When an O atom (of a hydroxyl; neighbours In at 2.09 Å (which has 5 O), In at 2.17 Å (6 O); H at 0.980 Å; 0.98 Å from the defect) at interstitial H (charge +1; as a hydroxyl; nearest metals Zn at 2.3 Å, In at 2.6 Å, In at 2.8 Å, In at 2.9 Å and Zn at 3.2 Å) in amorphous In-Zn oxide (In:Zn = 1:2) (1 eV broadening, energy scale calibrated to ZnO's measured peak) is calculated with LAK with a full core hole on r2SCAN geometries (remark: such values missed their lab check; a learned potential made the glass), the onset of the O K-edge absorption (where the cross-section reaches 0.25 Mb) is 533.25 eV, the centroid of the O K-edge absorption (over 528 to 548 eV) is 539.07 eV, the peak energy of the O K-edge absorption (1st of 2 peaks) is 536.3 eV and the peak energy of the O K-edge absorption (2nd of 2 peaks) is 538.9 eV.
We ran PBEsol on HSE06 geometries on an O vacancy (charge 0; 2.6 Å into the amorphous SiO2 from the interface; nearest its centre are Si at 1.2 Å, Si at 1.4 Å and O at 2.2 Å) in a stack of SiO2 on (1-100) 4H-SiC (remark: atoms' shifts narrowly missed their lab check; one small model of the interface) and found that its initial-state O 1s binding-energy shift caused by the defect (one atom 2.6 Å from the defect's centre) is 0.03 eV, its initial-state O 1s binding-energy shift caused by the defect (one atom 2.8 Å from the defect's centre) is 0.10 eV, its initial-state C 1s binding-energy shift caused by the defect (one atom 2.8 Å from the defect's centre) is 0.14 eV, its initial-state Si 2p binding-energy shift caused by the defect (mean over 2 atoms 3.5 Å from the defect's centre) is 0.01 eV, its initial-state O 1s binding-energy shift caused by the defect (one atom 3.5 Å from the defect's centre) is 0.04 eV and its initial-state C 1s binding-energy shift caused by the defect (one atom 3.6 Å from the defect's centre) is -0.06 eV.
We ran r2SCAN on HSE06 geometries on a Tc-for-Ti substitution (Tc(Ti)) in antiferrodistortive O3SrTi (charge -1, spin 1, about C2h symmetry, nucleus: Ti with 6 O at 1.87 to 2.00 Å, 3.88 Å from the atom with the most spin, mean of 2 alike) (remark: some of the distortion may be the host's own) and found that its net spin on the atom (in its Voronoi cell) is -0.037 electrons.
We ran rev-vdW-DF2//r2SCAN+rVV10 on the reaction Mg* + 2 Cl* + dmpe(g) → Mg vacancy + MgCl2(dmpe)(g) (dmpe = 1,2-bis(dimethylphosphino)ethane) at a top Mg atom (originally bonded to 5 Cl) on MgCl2(10-14) (1.56 nm² cell) (remark: not checked against measurements) and found that its overall reaction energy per atom removed is 1.40 eV.
When Sc/P co-substituted Pca2₁ HfO2 (Sc on 6.25% of cation sites, P on 6.25% of cation sites) (stress-free, one Hf28Sc2P2O64 SQS, monodomain, 1 = long axis, 3 = polarization direction with fluorite as the nonpolar reference) is calculated with DFT-PBEsol (remark: not checked against measurements), the piezoelectric constant e33 is -1.34 C/m², the piezoelectric constant e31 is -1.48 C/m², the piezoelectric constant e32 is -1.62 C/m², the piezoelectric constant e15 is -0.33 C/m² and the piezoelectric constant e24 is 0.86 C/m².
When a tetragonal P4mm PbTiO3(001) ferroelectric capacitor with Ir(001) electrodes under short-circuit boundary conditions (N = 16 cation planes, terminations TiO2 (bottom) and PbO (top), Ir electrodes, fcc, in-plane lattice set by the film, sharp interfaces, single domain, P toward the top interface) is calculated with TASK on r2SCAN+rVV10 geometries (remark: not checked against measurements), the out-of-plane electric field in the film (negative if it opposes the polarization) is 0.7 MV/cm.
We ran DD-PBE0 on HSE06 geometries on Si on B's site next to a vacancy of N in h-BN in P63/mmc (at the measured lattice, charge +1, spin 1/2, about C2 symmetry, nucleus: B with 3 N at 1.43 to 1.44 Å, 2.45 Å from the atom with the most spin, mean of 2 alike) and found that its isotropic ¹¹B hyperfine coupling a is 13.8 MHz, its axial ¹¹B hyperfine coupling b (A∥ = a + 2b) is 1.82 MHz, its quadrupole coupling eQVzz/h of ¹¹B is 3.74 MHz and its net spin on the atom (in its Voronoi cell) is 0.012 electrons.
When a Si atom (bonded to 2 O at 1.61 to 1.63 Å and 2 Si at 2.31 to 2.34 Å; bonded to the added O; 0.6 Å into the Si from the interface) at interstitial O (charge 0; 2.0 Å into the Si from the interface) in a stack of SiO2 on (110)-oriented Si is calculated with PBEsol ΔSCF on HSE06 geometries (remark: atoms' shifts narrowly missed their lab check; one small model of the interface; the frozen core made Si's shifts 12% too large in test molecules), the core-level Si 2p binding-energy shift (relative to the same atom without the defect) is 0.55 eV, the initial-state part of the Si 2p shift (relative to the same atom without the defect) is 0.10 eV and the final-state (screening) part of the Si 2p shift (relative to the same atom without the defect) is 0.45 eV.
We ran DFT-r2SCAN on an O atom (bonded to 3 Ga; to 2 Ga and 1 Zn without the defect; 1.93 Å from the defect) at an O vacancy (charge 0; the missing O was bonded to 3 Ga; nearest metals Ga at 1.5 Å, Ga at 1.9 Å, Ga at 2.2 Å, Ga at 3.1 Å and Zn at 3.4 Å) in a-Ga-Zn-O (cation ratio Ga:Zn = 2:1) (remark: not checked against measurements; a learned potential made the glass; includes a lasting rearrangement of the glass; with the core hole its sign may differ) and found that its initial-state O 1s binding-energy shift (relative to its element's mean in the defect-free film) is 0.13 eV and its initial-state O 1s binding-energy shift (relative to the same atom without the defect) is -0.32 eV.
We ran ωB97M-V//ωB97X-D3(BJ) on the gas-phase ligand exchange TiCpCl3 + AlH3 → TiHCl3 + AlH2Cp and found that its Eckart tunneling factor at the highest transition state (100 °C) is 1, its Eckart tunneling factor at the highest transition state (200 °C) is 1, its Eckart tunneling factor at the highest transition state (300 °C) is 1 and its Eckart tunneling factor at the highest transition state (400 °C) is 1.
When Mg/Si co-substituted Al0.75Sc0.25N in the layered hexagonal phase, kept flat, with cation-site fractions of 4.17% and 4.17%, respectively (zero pressure, one Al32Sc12Si2Mg2N48 SQS) is calculated with DFT (LDA) (remark: not checked against measurements), the energy relative to the wurtzite phase is 69.4 meV per formula unit.
When the vacancy-B pair (V(Ti)–B(i)) in orthorhombic SiTi in #62 is calculated with r2SCAN + defect scattering theory (remark: not checked against measurements; only the initial slope, as a whole at.% may add far less; only metastable, as the same atoms are lower as a pair), the residual resistivity in the dilute limit (averaged over directions) is 58.2 μΩ cm per at.%, the residual resistivity in the dilute limit (along a) is 62.7 μΩ cm per at.%, the residual resistivity in the dilute limit (along b) is 56.3 μΩ cm per at.% and the residual resistivity in the dilute limit (along c) is 55.7 μΩ cm per at.%.
When B3-type ZnO with Mn at 25% cation-site occupancy (zero pressure, one Zn36Mn12O48 SQS) is calculated with r2SCAN+rVV10 (remark: not checked against measurements; an electronic state is unsure; a structure has almost no gap, so the k-mesh may be too coarse), the energy relative to the wurtzite phase is 16.2 meV per formula unit.
We ran r2SCAN+rVV10 on the band of the bend of CH bonded to two C and Ru (mixed with the C-C stretch of CH bonded to two C and Ru; the 2nd highest in wavenumber of 4 such; 2 modes per cell) at the reacting site after the step O-H* + Ru(EtCp)(dmpd) → O-Ru(EtCp)* + Hdmpd (dmpd = 2,4-dimethylpentadienyl) on hydroxylated monoclinic HfO2(-111), with 2.3 terminal OH and 2.3 bridging OH per nm² (1.3 nm² cell) (remark: such values missed their lab check in r2SCAN+rVV10; the product may have lower forms) and found that its harmonic wavenumber of the band's lowest mode is 1215 cm-1 and its harmonic wavenumber of the band's highest mode is 1232 cm-1.
We ran ωB97M-V//ωB97X-D3(BJ) on the gas-phase reaction SiH(CH3)2(OCH3) + CH3OH → SiH(CH3)(OCH3)2 + CH4 (remark: this method missed its lab check on activation energies) and found that its activation enthalpy at 298 K (from separated reactants, singlet path) is 149.9 kJ/mol.
We ran BEEF-vdW on rescaled rev-vdW-DF2 geometries on hexagonal MoSi2(10-11), Si termination, with O in a subsurface interstitial site (9.8 O/nm² adlayer (7 per cell), weakest-bound atom placed in its most stable position 2.15 to 4.3 Å beneath the surface, all others adsorbed) (remark: the same calculation in rev-vdW-DF2 missed its lab check on pure metals; the layer reconstructs the surface, and other reconstructions may be lower) and found that its energy relative to O on the surface is 3.62 eV.